Calculated properties

bare (100) face of TiN, reaction [C4H9S]* + TiBr4 → Br* + [C4H9S]TiBr3 at a full inhibitor layer of butanethiol (bound by BuSH → C4H9S* + ½ H2; 5.6 per nm²), less one molecule per cell,, at a gas pressure of 10 Pa, in a 1.78 nm² simulation cell by transition-state theory on r2SCAN+rVV10 (remark: not checked against measurements; from a constrained structure, not a true saddle; the reference layer relaxed to a lower form; with estimated vibrations) -> log10 of the attempt frequency for reaction from the adsorbed state in s⁻¹ at 400 °C 12.0, base-10 logarithm of the unimolecular rate constant from the adsorbed state in s⁻¹ at 400 °C -1.6